First-principles data

[HSE06] CaScPt2Ga2 (space group P-3m1), Hf substituting for Sc, 1 in 6: substitution energy E_sub = 0.3 eV
[HSE06] Ga4P3Sb (010) surface (space group Cm), 5.9 Å thick layer: calculated minimum vertical band gap = 1.039 eV
[rVV10] In3GaSe3S (space group Pmc21) (remark: doubtful: the gap is so narrow that the bands may be crossed or inverted): calculated minimum vertical band gap = 0.118 eV
[PBEsol+SOC] UCrC2 (space group Pnma), Si substituting for C (6-fold site), 1 in 16: density of states N(E) averaged over approximately E_F ± 0.4 eV = 1.096 states/eV per atom
[HSE06] BaY2S3 (10-10) surface (space group P-3m1), 10.3 Å thick layer: density of states N(E) averaged over approximately E_F ± 0.2 eV = 0.348 states/eV per atom
[N12] roquesite (CuInS2), substitutional chromium impurity at the indium site, 1/8 substitution (remark: doubtful: it includes the strain energy of another functional's geometry): substitution energy E_sub = 1.0 eV
[SevenNet-0 (machine-learned potential)] Sr2TaNO3 (space group Cmcm): VRH shear modulus G = 60.90 GPa, aggregate Young's modulus Y (VRH) = 154.7 GPa, ν_H = 0.270
[MS0] MgZnSSe (space group Cm), substitutional aluminum impurity at the zinc site (site 1 of 3), 1/9 substitution (remark: doubtful: it includes the strain energy of another functional's geometry): substitution energy E_sub = 1.0 eV